Relaxed structures from a DFT study of interstitial Au in HfZrO4 (P21)

They can include metastable forms and reference structures, such as a clean host or a free molecule. Learned potentials proposed many of the starting structures, and made any amorphous part.

A periodic cell (AuHf16O64Zr16, charge +3), relaxed in r2SCAN with forces of up to 0.23 eV/Å left:
97
Lattice="-0.0046 0 10.5321 10.0993 0 5.2652 -0.0023 10.1551 5.266" pbc="T T T"
O 2.209 0.841 1.826
Zr 1.157 2.552 2.517
Zr 3.861 0.056 2.744
O 2.856 3.222 3.409
O 5.21 1.273 3.833
O 0.199 1.289 3.855
O 0.173 6.367 3.915
O 0.187 3.826 4.087
O 2.847 0.695 4.529
O 7.895 0.773 4.522
O 2.787 5.888 4.739
Hf 3.845 2.456 5.179
Hf 1.081 5.092 5.503
O 2.2 3.331 5.992
O 7.283 3.291 6.005
O 2.197 8.41 5.995
O 4.886 1.203 6.432
O 4.85 6.343 6.434
O 9.912 1.298 6.478
O 4.89 3.762 6.737
O 2.191 0.758 7.133
O 7.248 0.718 7.151
O 7.184 5.773 7.231
O 2.113 5.805 7.259
Zr 1.166 2.548 7.718
Zr 6.281 2.522 7.738
Zr 6.228 7.614 7.738
Zr 1.163 7.652 7.731
Zr 3.86 5.051 7.943
Zr 8.924 0.028 8.05
Zr 8.918 5.103 8.087
O 2.891 3.23 8.571
O 7.942 8.338 8.609
O 2.873 8.38 8.588
O 7.94 3.296 8.656
O 5.21 1.165 9.018
O 5.108 6.338 9.045
O 0.185 1.28 9.13
O 0.133 6.385 9.166
O 0.146 3.825 9.343
O 0.188 8.909 9.311
O 5.277 8.921 9.28
O 5.306 3.696 9.364
O 2.82 0.606 9.723
O 7.893 0.768 9.801
O 2.645 5.904 9.825
O 7.921 5.875 9.815
Hf 3.866 2.249 10.132
Hf 3.895 7.774 10.266
Hf 8.946 2.528 10.368
Hf 8.942 7.664 10.356
Hf 6.415 4.985 10.648
Hf 1.131 0 10.703
Hf 0.884 5.144 10.709
Hf 1.171 10.145 10.7
Hf 6.27 10.143 10.684
O 2.289 3.356 11.118
Au 3.67 4.822 11.104
O 7.266 8.367 11.241
O 7.288 3.265 11.273
O 2.237 8.389 11.267
O 4.862 6.349 11.525
O 4.89 1.329 11.665
O 9.914 1.272 11.727
O 9.861 6.381 11.775
O 4.899 8.81 11.884
O 9.914 8.918 11.912
O 9.89 3.82 11.955
O 4.996 3.954 12.25
O 7.215 0.709 12.437
O 7.196 5.803 12.427
O 2.013 5.727 12.584
Zr 1.173 7.619 13.029
Zr 6.28 7.605 13.018
Zr 6.271 2.488 13.062
Zr 3.848 10.037 13.213
Zr 8.928 0 13.304
Zr 8.879 5.11 13.341
Zr 3.755 5.066 13.754
O 7.895 3.3 13.917
O 2.917 8.232 13.864
O 7.926 8.356 13.875
O 5.23 6.341 14.416
O 0.202 8.904 14.576
O 5.257 8.867 14.577
O 5.159 3.79 14.784
O 7.884 5.854 15.098
Hf 8.9 2.518 15.625
Hf 8.896 7.679 15.627
Hf 3.893 7.689 15.674
Hf 6.247 10.137 15.943
Hf 6.254 5.073 16.004
O 7.229 8.369 16.505
O 9.787 6.392 17.044
O 9.931 3.814 17.205
O 4.858 8.913 17.187
O 9.926 8.893 17.179

A periodic cell (AuHf16O64Zr16, charge +1), relaxed in r2SCAN with forces of up to 0.15 eV/Å left:
97
Lattice="-0.0046 0 10.5321 10.0993 0 5.2652 -0.0023 10.1551 5.266" pbc="T T T"
O 2.042 0.462 2.059
Zr 1.194 2.51 2.523
Zr 3.867 0.008 2.8
O 2.896 3.286 3.33
O 5.235 1.287 3.836
O 0.182 1.31 3.89
O 0.18 6.387 3.893
O 0.197 3.851 4.078
O 2.856 0.772 4.565
O 2.872 5.829 4.645
Hf 3.873 2.549 5.114
Hf 6.262 0.032 5.407
Hf 1.168 0.052 5.433
Hf 1.155 5.118 5.456
O 2.17 8.321 5.937
O 2.194 3.312 5.961
O 7.296 3.311 5.983
O 4.877 1.274 6.412
O 9.859 1.317 6.509
O 4.836 6.358 6.504
O 4.878 3.814 6.704
O 7.226 0.72 7.151
O 2.149 0.756 7.184
O 2.135 5.787 7.233
O 7.169 5.772 7.252
Zr 6.269 2.549 7.713
Zr 1.157 2.593 7.71
Zr 1.207 7.704 7.712
Zr 6.221 7.614 7.777
Zr 8.924 0.053 8.047
Zr 3.857 5.062 8.034
Zr 8.909 5.105 8.111
O 2.901 3.188 8.564
O 7.99 3.243 8.591
O 2.926 8.326 8.618
O 7.949 8.353 8.607
O 5.256 1.135 8.981
O 0.084 6.478 9.102
O 0.214 1.33 9.158
O 5.166 6.309 9.172
O 5.307 3.709 9.339
O 0.202 3.905 9.329
O 0.202 8.95 9.317
O 5.262 8.899 9.315
O 2.908 0.431 9.748
O 7.903 0.754 9.825
O 7.892 5.832 9.85
O 2.665 6.006 9.796
Hf 3.912 2.154 10.119
Hf 8.933 2.574 10.369
Hf 3.886 7.681 10.368
Hf 8.932 7.652 10.365
Hf 0.822 5.341 10.644
Hf 1.16 0.047 10.742
Hf 6.22 5.049 10.72
Au 3.129 4.369 11.064
O 2.219 2.48 11.235
O 7.285 3.296 11.242
O 7.262 8.385 11.226
O 2.235 8.459 11.273
O 4.894 1.273 11.679
O 9.902 1.326 11.748
O 9.902 6.396 11.745
O 4.819 6.386 11.766
O 9.907 3.862 11.93
O 4.911 8.883 11.873
O 9.899 8.927 11.904
O 5.055 3.923 12.143
O 7.226 0.699 12.44
O 7.203 5.842 12.448
O 2.036 5.847 12.49
Zr 6.284 2.532 13.037
Zr 6.235 7.646 12.987
Zr 1.16 7.674 13.025
Zr 3.827 10.035 13.186
Zr 8.937 0.045 13.337
Zr 8.876 5.138 13.291
Zr 3.897 5.168 13.511
O 2.958 8.183 13.819
O 7.96 3.291 13.885
O 7.92 8.384 13.876
O 5.3 6.369 14.467
O 0.207 8.941 14.595
O 5.256 8.861 14.579
O 5.227 3.835 14.696
O 7.909 0.81 15.07
O 7.932 5.833 15.132
Hf 8.959 2.583 15.633
Hf 8.867 7.742 15.604
Hf 3.892 7.66 15.66
Hf 6.247 5.103 16.008
Hf 6.256 10.118 15.954
O 7.201 8.345 16.522
O 9.741 6.49 17.063
O 10.018 3.887 17.173
O 4.855 8.892 17.203
O 9.911 8.959 17.173

A periodic cell (AuHf16O64Zr16, charge -1), relaxed in r2SCAN with forces of up to 0.16 eV/Å left:
97
Lattice="-0.0046 0 10.5321 10.0993 0 5.2652 -0.0023 10.1551 5.266" pbc="T T T"
O 2.067 0.458 2.12
Zr 1.222 2.472 2.408
Zr 3.917 0.072 2.795
O 2.931 3.225 3.228
O 0.211 1.31 3.854
O 5.268 1.313 3.858
O 0.2 6.393 3.879
O 0.225 3.862 4.036
O 2.893 0.785 4.589
O 2.9 5.792 4.633
Hf 3.878 2.556 5.115
Hf 1.19 0.074 5.431
Hf 6.287 0.055 5.423
Hf 1.179 5.107 5.428
O 2.172 3.277 5.901
O 7.31 3.302 5.977
O 2.204 8.245 5.993
O 4.883 1.297 6.417
O 9.752 1.261 6.526
O 4.854 6.379 6.502
O 4.888 3.828 6.718
O 7.206 0.691 7.193
O 2.134 0.778 7.208
O 2.166 5.673 7.239
O 7.19 5.792 7.244
Zr 6.27 2.532 7.735
Zr 1.135 2.593 7.696
Zr 1.336 7.598 7.831
Zr 6.233 7.637 7.759
Zr 8.945 0.014 8.049
Zr 3.893 5 8.091
Zr 8.937 5.107 8.085
O 2.948 3.094 8.464
O 8.023 3.246 8.557
O 7.977 8.331 8.602
O 3.022 8.46 8.582
O 5.196 1.153 9.002
O 0.156 1.32 9.097
O 5.147 6.326 9.169
O 5.399 3.709 9.302
O 0.245 3.908 9.288
O 5.327 8.924 9.307
O 0.246 8.915 9.371
O 2.414 6.428 9.673
O 2.948 0.254 9.761
O 7.902 0.77 9.815
O 7.923 5.829 9.835
Hf 3.733 2.12 10.129
Hf 8.964 2.584 10.323
Hf 3.893 7.729 10.342
Hf 8.984 7.649 10.398
Hf 0.922 5.341 10.601
Hf 6.23 0.013 10.663
Hf 6.242 5.048 10.707
Hf 1.19 0.053 10.793
Au 3.28 4.433 10.933
O 1.853 2.115 10.967
O 7.336 3.293 11.225
O 7.323 8.426 11.228
O 2.336 8.591 11.354
O 9.902 1.324 11.716
O 4.863 1.358 11.68
O 4.856 6.446 11.739
O 9.96 6.374 11.727
O 9.909 3.856 11.894
O 4.962 8.914 11.874
O 9.971 8.885 11.975
O 5.274 4.045 12.269
O 7.216 0.694 12.426
O 7.271 5.915 12.399
O 2.06 5.888 12.481
Zr 1.176 7.678 13.025
Zr 6.251 7.657 12.983
Zr 6.327 2.546 13.059
Zr 3.805 10.012 13.165
Zr 8.927 0.024 13.328
Zr 8.883 5.138 13.264
Zr 3.893 5.157 13.44
O 2.99 8.127 13.812
O 7.989 3.31 13.894
O 7.938 8.377 13.89
O 10.093 6.45 14.331
O 5.302 6.362 14.431
O 0.221 8.945 14.622
O 5.29 8.861 14.565
O 5.211 3.835 14.733
O 7.9 0.827 15.053
O 7.894 5.835 15.122
Hf 9.006 2.586 15.632
Hf 8.872 7.716 15.61
Hf 3.906 7.659 15.65
Hf 6.238 5.103 16.002
O 7.217 8.376 16.517
O 9.787 6.471 17.039
O 10.046 3.873 17.138
O 4.883 8.941 17.182
O 9.936 8.954 17.182

A periodic cell (AuHf16O64Zr16, charge -3), relaxed in r2SCAN with forces of up to 0.40 eV/Å left:
97
Lattice="-0.0046 0 10.5321 10.0993 0 5.2652 -0.0023 10.1551 5.266" pbc="T T T"
Au 1.816 0.458 2.325
Zr 1.123 2.951 2.502
O 2.855 3.373 3.451
O 0.185 1.384 3.916
O 0.161 6.391 3.918
O 5.276 1.33 3.953
O 0.112 3.92 4.179
O 7.853 0.696 4.613
O 2.907 0.685 4.675
O 2.889 5.711 4.664
Hf 3.841 2.572 5.143
Hf 1.146 0.028 5.456
Hf 6.195 0.061 5.532
Hf 1.159 5.149 5.569
O 1.89 7.882 5.791
O 2.158 3.194 6.049
O 7.165 3.243 5.989
O 9.844 1.393 6.545
O 4.849 6.406 6.493
O 4.807 1.339 6.552
O 4.838 3.881 6.707
O 7.17 5.783 7.218
O 2.092 0.515 7.261
O 7.157 0.723 7.262
O 2.1 5.755 7.29
Zr 1.194 7.754 7.707
Zr 6.174 2.592 7.787
Zr 6.256 7.612 7.754
Zr 1.288 2.471 7.922
Zr 8.947 0.068 8.047
Zr 3.855 5.227 8.11
Zr 8.871 5.151 8.137
Zr 4.122 10.08 8.111
O 3.121 8.086 8.542
O 7.922 3.278 8.64
O 2.915 3.501 8.614
O 7.965 8.292 8.611
O 5.116 1.3 9.192
O 0.182 6.396 9.163
O 5.291 6.382 9.211
O 0.191 3.805 9.385
O 5.244 3.846 9.384
O 0.119 8.942 9.36
O 5.337 8.912 9.386
O 2.336 1.461 9.571
O 7.875 0.782 9.857
O 2.882 5.842 9.946
O 7.871 5.831 9.885
Hf 3.777 2.644 10.406
Hf 8.929 2.579 10.436
Hf 3.876 7.642 10.402
Hf 8.925 7.658 10.392
Hf 6.184 0.037 10.679
Hf 1.115 5.175 10.681
Hf 6.196 5.107 10.761
O 2.117 8.304 11.145
O 7.174 8.328 11.236
O 7.225 3.298 11.272
O 2.169 3.476 11.301
O 4.854 1.318 11.735
O 9.892 1.294 11.759
O 4.836 6.386 11.783
O 9.809 6.366 11.809
O 9.73 8.937 11.793
O 9.912 3.821 12.018
O 4.823 3.866 11.997
O 4.818 8.949 11.953
O 7.143 0.734 12.481
O 2.012 5.714 12.53
O 7.171 5.754 12.519
Zr 6.19 2.607 13.029
Zr 1.144 7.622 12.963
Zr 6.234 7.647 13.012
Zr 8.85 0.019 13.296
Zr 8.925 5.098 13.364
Zr 3.811 5.176 13.395
Zr 3.823 10.082 13.46
O 3.025 7.955 13.658
O 7.971 8.311 13.845
O 7.894 3.267 13.915
O 10.074 1.269 14.369
O 5.233 6.368 14.456
O 0.213 8.89 14.468
O 5.405 8.875 14.525
O 5.214 3.846 14.618
O 7.888 5.82 15.149
O 3.252 9.627 15.416
Hf 3.803 7.643 15.604
Hf 8.898 7.661 15.621
Hf 8.882 2.535 15.664
Hf 1.295 10.051 15.752
Hf 6.178 5.095 15.982
O 7.269 8.396 16.525
O 9.854 6.434 17.038
O 9.755 3.956 17.147
O 4.963 8.884 17.208
O 9.876 8.931 17.166

A periodic cell (AuHf16O64Zr16, charge -2, atomic moments summing to 0.7 μB), relaxed in r2SCAN with forces of up to 0.26 eV/Å left:
97
Lattice="-0.0046 0 10.5321 10.0993 0 5.2652 -0.0023 10.1551 5.266" pbc="T T T"
Au 1.817 0.37 2.349
Zr 1.087 2.902 2.505
O 2.862 3.299 3.42
O 0.17 1.377 3.923
O 0.16 6.387 3.922
O 5.296 1.338 3.969
O 0.128 3.912 4.155
O 7.865 0.693 4.621
O 2.91 0.68 4.653
O 2.88 5.69 4.654
Hf 3.84 2.578 5.148
Hf 1.145 0.032 5.478
Hf 6.206 0.061 5.542
Hf 1.153 5.138 5.559
O 1.903 7.896 5.806
O 2.151 3.19 6.047
O 7.168 3.247 5.988
O 4.847 6.413 6.485
O 4.809 1.339 6.554
O 9.869 1.402 6.555
O 4.834 3.884 6.698
O 7.166 5.78 7.212
O 2.1 0.528 7.267
O 7.159 0.735 7.268
O 2.099 5.753 7.284
Zr 6.269 7.608 7.744
Zr 1.186 7.699 7.706
Zr 6.175 2.605 7.782
Zr 1.281 2.477 7.924
Zr 8.917 0.067 8.061
Zr 3.864 5.231 8.098
Zr 8.867 5.158 8.135
Zr 4.178 10.103 8.141
O 7.924 3.28 8.643
O 2.911 3.51 8.615
O 3.085 8.133 8.556
O 7.967 8.294 8.614
O 5.118 1.312 9.206
O 0.18 6.386 9.164
O 5.28 6.396 9.202
O 0.155 8.955 9.339
O 0.184 3.798 9.39
O 5.252 3.866 9.363
O 5.342 8.914 9.386
O 2.336 1.474 9.594
O 7.869 0.778 9.867
O 2.877 5.845 9.942
O 7.873 5.844 9.884
Hf 8.922 2.581 10.438
Hf 3.796 2.677 10.377
Hf 3.868 7.647 10.403
Hf 8.933 7.667 10.397
Hf 6.165 0.043 10.684
Hf 1.123 5.156 10.691
Hf 6.198 5.123 10.753
O 2.12 8.312 11.158
O 7.193 8.341 11.248
O 7.217 3.299 11.27
O 2.169 3.439 11.322
O 4.794 1.327 11.769
O 9.883 1.295 11.766
O 4.836 6.39 11.779
O 9.81 6.37 11.81
O 9.775 8.958 11.813
O 9.906 3.822 12.01
O 4.825 3.875 11.974
O 4.829 8.947 11.954
O 7.114 0.735 12.489
O 2.009 5.7 12.532
O 7.171 5.756 12.516
Zr 6.189 2.626 13.023
Zr 1.145 7.613 12.963
Zr 6.234 7.642 13.018
Zr 8.839 0.017 13.29
Zr 8.918 5.096 13.367
Zr 3.804 5.157 13.385
Zr 3.835 10.081 13.454
O 3.024 7.952 13.653
O 7.983 8.322 13.846
O 7.892 3.269 13.918
O 10.077 1.259 14.366
O 5.222 6.363 14.446
O 0.212 8.884 14.464
O 5.41 8.874 14.531
O 5.205 3.847 14.611
O 7.882 5.834 15.143
O 3.25 9.627 15.398
Hf 3.798 7.641 15.595
Hf 8.908 7.667 15.617
Hf 8.879 2.529 15.665
Hf 1.289 10.06 15.707
Hf 6.176 5.101 15.971
O 7.274 8.404 16.523
O 9.857 6.429 17.031
O 9.767 3.951 17.168
O 4.961 8.894 17.223
O 9.878 8.932 17.161

A periodic cell (AuHf16O64Zr16, atomic moments summing to 0.9 μB), relaxed in r2SCAN with forces of up to 0.16 eV/Å left:
97
Lattice="-0.0046 0 10.5321 10.0993 0 5.2652 -0.0023 10.1551 5.266" pbc="T T T"
O 2.029 0.416 2.127
Zr 1.206 2.485 2.445
Zr 3.878 0.014 2.819
O 2.901 3.231 3.295
O 0.192 1.327 3.873
O 5.238 1.295 3.856
O 0.19 6.403 3.896
O 0.203 3.868 4.064
O 2.874 0.759 4.594
O 2.879 5.817 4.651
Hf 3.866 2.55 5.127
Hf 6.265 0.046 5.416
Hf 1.168 0.064 5.431
Hf 1.156 5.126 5.451
O 2.178 3.306 5.945
O 2.179 8.311 5.942
O 7.291 3.308 5.99
O 4.867 1.284 6.424
O 9.762 1.296 6.532
O 4.838 6.369 6.505
O 4.875 3.824 6.724
O 7.19 0.704 7.181
O 2.139 0.764 7.2
O 2.142 5.772 7.229
O 7.182 5.787 7.248
Zr 1.136 2.6 7.71
Zr 6.251 2.551 7.739
Zr 1.231 7.703 7.722
Zr 6.223 7.626 7.766
Zr 8.916 0.048 8.056
Zr 3.859 5.063 8.069
Zr 8.923 5.114 8.11
O 2.894 3.187 8.551
O 7.984 3.26 8.588
O 2.953 8.336 8.612
O 7.956 8.35 8.607
O 5.218 1.147 8.996
O 0.168 1.335 9.126
O 0.088 6.483 9.103
O 5.176 6.318 9.17
O 5.31 3.707 9.348
O 0.209 3.913 9.315
O 5.279 8.904 9.315
O 0.207 8.953 9.331
O 2.93 0.308 9.741
O 7.893 0.771 9.823
O 2.633 6.071 9.76
O 7.906 5.838 9.851
Hf 3.793 2.119 10.129
Hf 8.946 2.589 10.349
Hf 3.89 7.676 10.365
Hf 8.955 7.668 10.375
Hf 0.88 5.325 10.643
Hf 6.228 5.044 10.716
Hf 1.173 0.095 10.767
O 1.929 2.173 11.024
Au 3.223 4.356 11.098
O 7.301 3.286 11.24
O 7.284 8.409 11.227
O 2.254 8.486 11.284
O 4.849 1.308 11.693
O 9.895 1.33 11.733
O 9.915 6.403 11.746
O 4.85 6.409 11.759
O 9.901 3.871 11.923
O 4.926 8.889 11.865
O 9.92 8.929 11.92
O 5.159 3.981 12.219
O 7.21 0.695 12.432
O 7.235 5.865 12.435
O 2.046 5.857 12.496
Zr 6.243 7.646 12.984
Zr 1.166 7.683 13.025
Zr 6.305 2.529 13.06
Zr 3.826 10.024 13.169
Zr 8.928 0.04 13.333
Zr 8.891 5.156 13.301
Zr 3.89 5.163 13.501
O 2.983 8.14 13.799
O 7.961 3.316 13.899
O 7.933 8.369 13.878
O 5.309 6.368 14.46
O 5.276 8.864 14.568
O 0.214 8.961 14.6
O 5.208 3.836 14.73
O 7.889 0.829 15.06
O 7.927 5.839 15.138
Hf 8.97 2.595 15.638
Hf 8.874 7.735 15.613
Hf 3.896 7.666 15.652
Hf 6.231 10.15 15.947
Hf 6.243 5.105 16.013
O 7.206 8.366 16.517
O 9.767 6.484 17.063
O 10.021 3.882 17.162
O 4.86 8.914 17.195
O 9.915 8.962 17.173

A periodic cell (AuHf16O64Zr16, charge +2, atomic moments summing to 0.9 μB), relaxed in r2SCAN with forces of up to 0.17 eV/Å left:
97
Lattice="-0.0046 0 10.5321 10.0993 0 5.2652 -0.0023 10.1551 5.266" pbc="T T T"
O 2.176 0.762 1.875
Zr 1.166 2.557 2.489
Zr 3.86 0.049 2.764
O 2.878 3.23 3.381
O 5.217 1.277 3.847
O 0.195 1.279 3.86
O 0.178 6.365 3.901
O 0.199 3.824 4.071
O 7.893 0.778 4.523
O 2.853 0.71 4.55
O 2.815 5.868 4.694
Hf 3.848 2.485 5.165
Hf 6.261 0.012 5.423
Hf 1.109 5.095 5.475
O 2.193 3.317 5.979
O 7.264 3.282 5.995
O 2.193 8.384 5.981
O 4.879 1.242 6.443
O 9.894 1.29 6.48
O 4.845 6.352 6.457
O 4.882 3.788 6.733
O 2.173 0.751 7.15
O 7.238 0.718 7.161
O 2.131 5.8 7.219
O 7.184 5.779 7.234
Zr 1.156 2.549 7.717
Zr 6.268 2.53 7.743
Zr 1.18 7.643 7.738
Zr 6.225 7.623 7.745
Zr 3.861 5.063 7.972
Zr 8.92 0.021 8.058
Zr 8.913 5.103 8.088
O 2.885 3.234 8.571
O 7.952 3.279 8.639
O 7.943 8.331 8.608
O 2.886 8.379 8.594
O 5.198 1.17 9.031
O 0.182 1.28 9.131
O 5.128 6.338 9.085
O 0.122 6.381 9.148
O 0.154 3.824 9.328
O 0.194 8.899 9.321
O 5.277 8.916 9.294
O 5.321 3.691 9.361
O 2.815 0.594 9.741
O 7.885 0.766 9.809
O 7.915 5.868 9.827
O 2.612 5.97 9.756
Hf 3.838 2.265 10.165
Hf 3.903 7.745 10.303
Hf 8.95 2.535 10.358
Hf 8.937 7.653 10.366
Hf 6.371 5.014 10.692
Hf 0.913 5.129 10.699
Hf 1.168 10.15 10.696
Au 3.629 4.775 11.031
O 2.152 3.176 11.143
O 7.274 8.393 11.241
O 7.307 3.275 11.269
O 2.236 8.394 11.268
O 4.916 6.428 11.635
O 4.877 1.326 11.68
O 9.905 1.274 11.729
O 9.882 6.377 11.759
O 9.902 3.825 11.941
O 4.896 8.87 11.884
O 9.919 8.909 11.928
O 5.064 3.957 12.217
O 7.212 0.694 12.437
O 7.229 5.829 12.441
O 2.027 5.722 12.55
Zr 1.175 7.616 13.016
Zr 6.254 7.622 13.002
Zr 6.281 2.492 13.056
Zr 3.839 10.057 13.222
Zr 8.891 5.108 13.332
Zr 3.811 5.078 13.659
O 7.908 3.295 13.914
O 2.919 8.232 13.859
O 7.929 8.353 13.881
O 5.256 6.351 14.44
O 0.198 8.899 14.585
O 5.25 8.87 14.578
O 5.176 3.802 14.762
O 7.895 5.835 15.115
Hf 8.906 2.531 15.631
Hf 8.892 7.668 15.623
Hf 3.889 7.674 15.669
Hf 6.235 10.142 15.947
Hf 6.248 5.08 16.006
Hf 1.121 10.153 15.982
O 7.223 8.363 16.505
O 9.805 6.39 17.032
O 9.891 3.823 17.199
O 4.856 8.915 17.191
O 9.923 8.894 17.184
Zr 8.926 10.153 18.579

A periodic cell (AuHf16O64Zr16, charge +4, atomic moments summing to 0.9 μB), relaxed in r2SCAN with forces of up to 0.30 eV/Å left:
97
Lattice="-0.0046 0 10.5321 10.0993 0 5.2652 -0.0023 10.1551 5.266" pbc="T T T"
O 2.245 0.887 1.76
Zr 1.156 2.554 2.518
Zr 3.861 0.056 2.73
O 2.852 3.217 3.421
O 0.192 1.284 3.848
O 5.202 1.272 3.829
O 0.227 6.348 3.865
O 0.159 3.816 4.079
O 2.837 0.689 4.503
O 2.79 5.896 4.735
Hf 3.822 2.425 5.193
Hf 1.088 5.086 5.494
O 2.208 3.34 5.996
O 7.3 3.281 6.029
O 2.197 8.406 5.987
O 4.893 1.186 6.423
O 4.845 6.335 6.441
O 9.908 1.294 6.483
O 4.933 3.748 6.833
O 7.253 0.716 7.13
O 2.195 0.754 7.104
O 7.211 5.816 7.225
O 2.109 5.795 7.26
Zr 1.16 2.538 7.707
Zr 6.31 2.467 7.733
Zr 1.166 7.641 7.717
Zr 6.222 7.628 7.727
Zr 8.936 0.014 8.047
Zr 3.851 5.047 7.958
Zr 8.922 5.116 8.081
O 2.862 3.199 8.583
O 7.945 8.346 8.6
O 2.87 8.379 8.578
O 7.824 3.39 8.727
O 5.177 1.218 9.028
O 5.11 6.354 9.041
O 0.187 1.269 9.128
O 0.137 6.374 9.145
O 0.136 3.807 9.328
O 0.181 8.902 9.303
O 5.276 8.929 9.259
O 5.109 3.789 9.584
O 2.802 0.534 9.691
O 7.864 0.81 9.759
O 2.65 5.885 9.833
O 7.954 5.895 9.816
Hf 3.762 2.182 10.181
Hf 3.903 7.776 10.249
Hf 8.944 7.668 10.346
Hf 8.936 2.533 10.373
Hf 6.46 5.008 10.679
Hf 0.865 5.12 10.665
Hf 1.165 10.141 10.683
Hf 6.268 10.133 10.659
O 2.263 3.374 11.127
Au 3.67 4.827 11.136
O 7.276 8.37 11.233
O 7.292 3.283 11.303
O 2.233 8.374 11.254
O 4.86 6.356 11.536
O 4.896 1.337 11.668
O 9.904 1.268 11.711
O 9.87 6.379 11.749
O 9.89 3.818 11.948
O 4.902 8.809 11.861
O 9.914 8.914 11.901
O 5.003 3.979 12.314
O 7.222 0.717 12.416
O 7.202 5.823 12.435
O 2.105 5.652 12.528
Zr 6.279 7.624 13.019
Zr 1.175 7.662 13.014
Zr 6.282 2.473 13.066
Zr 3.852 10.04 13.19
Zr 8.925 0.001 13.294
Zr 8.88 5.102 13.333
Zr 3.825 5.04 13.818
O 2.941 8.202 13.834
O 7.88 3.31 13.932
O 7.928 8.357 13.877
O 5.274 6.349 14.444
O 0.215 8.894 14.552
O 5.258 8.892 14.554
O 5.144 3.784 14.861
O 7.884 0.778 15.035
O 7.915 5.832 15.121
Hf 8.897 2.508 15.62
Hf 8.896 7.666 15.627
Hf 3.896 7.694 15.67
Hf 6.244 10.15 15.931
Hf 6.279 5.071 16.039
Hf 1.11 10.14 15.968
O 7.236 8.387 16.49
O 9.848 6.397 17.044
O 9.925 3.817 17.208
O 4.858 8.921 17.167
O 9.929 8.899 17.17

A periodic cell (AuHf16O64Zr16, charge +4, atomic moments summing to 0.9 μB), relaxed in r2SCAN with forces of up to 0.19 eV/Å left:
97
Lattice="-0.0046 0 10.5321 10.0993 0 5.2652 -0.0023 10.1551 5.266" pbc="T T T"
O 2.155 0.747 1.957
Zr 1.216 2.603 2.475
Zr 3.815 0.004 2.899
O 2.904 3.289 3.347
O 5.247 1.263 3.844
O 0.228 1.322 3.924
O 0.154 6.35 3.861
O 0.172 3.83 4.05
O 2.805 5.838 4.532
O 2.837 0.791 4.611
O 7.95 0.76 4.675
Hf 3.885 2.555 5.093
Hf 1.144 5.079 5.415
Hf 1.161 0.051 5.464
O 7.257 3.351 5.93
O 2.197 3.321 5.973
O 2.268 8.432 6.058
O 4.952 1.283 6.384
O 9.947 1.308 6.5
O 4.87 6.374 6.455
O 4.825 3.865 6.59
O 7.21 5.716 7.131
O 2.141 5.825 7.143
O 2.078 0.817 7.18
O 7.387 0.803 7.211
Zr 6.203 2.723 7.618
Zr 1.157 2.617 7.727
Zr 1.202 7.596 7.75
Zr 6.319 7.469 7.917
Zr 9.212 0.06 8.046
Zr 3.801 5.058 8.022
Zr 8.916 5.061 8.061
O 2.862 3.262 8.621
O 7.912 3.253 8.631
O 2.819 8.345 8.7
O 7.931 8.435 8.687
O 5.151 1.304 8.883
O 5.145 6.26 9.11
O 0.217 1.315 9.174
O 0.149 6.377 9.163
O 5.213 3.746 9.263
O 0.188 3.847 9.313
O 0.18 8.906 9.358
O 5.154 8.823 9.592
O 7.792 5.924 9.716
O 2.844 0.769 9.817
O 2.77 5.83 9.777
O 7.932 0.641 9.979
Hf 3.837 2.531 10.383
Hf 8.913 2.581 10.396
Hf 3.768 7.527 10.375
Hf 8.939 7.629 10.358
Hf 6.194 4.988 10.593
Hf 1.214 0.032 10.73
Hf 1.14 5.085 10.701
Hf 6.239 10.128 10.653
O 7.191 3.203 11.198
O 2.205 3.315 11.241
O 7.295 8.319 11.279
O 2.351 8.542 11.396
O 9.858 1.288 11.749
O 4.905 6.342 11.679
O 9.874 6.356 11.741
O 4.846 1.27 11.76
O 4.828 3.827 11.89
O 9.882 3.827 11.898
O 9.97 8.892 11.963
O 7.247 5.581 12.322
O 5.069 8.908 12.286
O 2.178 5.872 12.387
O 7.296 0.83 12.668
Zr 6.385 7.266 12.902
Zr 6.206 2.632 13.037
Zr 1.158 7.617 13.037
Zr 3.83 5.092 13.296
Zr 8.971 5.064 13.346
Zr 3.604 10.1 13.277
Zr 9.012 0.036 13.416
Au 6.391 9.947 13.848
O 7.943 3.305 13.908
O 7.84 8.518 13.857
O 2.846 8.331 13.956
O 5.153 6.423 14.351
O 5.244 3.864 14.562
O 0.231 8.903 14.64
O 7.759 6.051 14.9
O 5.104 9.067 15.059
Hf 8.927 2.559 15.632
Hf 3.796 7.543 15.683
Hf 8.95 7.64 15.688
Hf 6.198 5.154 15.91
Hf 6.298 10.059 16.52
O 7.317 8.299 16.648
O 9.87 6.365 17
O 9.919 3.826 17.186
O 9.965 8.9 17.232
O 5.027 8.873 17.599
